At the HSE06 hybrid DFT level, a Ga DB (N_3 back-bonds) with added O, Si₃N₄ on polar GaN, near-interface (0.6 Å inside GaN from interface 1, Si₃N₄/GaN on the (0001) Ga face) (remark: one site in one model; shallow levels aren't counted; a lower structure may be missing; the passivant also bonds to other atoms) shows a stable charge state across the GaN band gap of -1 e.
According to TASK, Ga on Al's site near the interface of Al2O3 on GaN(0001) (4.8 Å into the amorphous Al2O3 from interface 1, the Ga face, (0001), of GaN against Al2O3, at a site bonded to 4 O) (remark: one site in one model; shallow levels aren't counted) has a stable charge state across the GaN band gap of 0.00 e.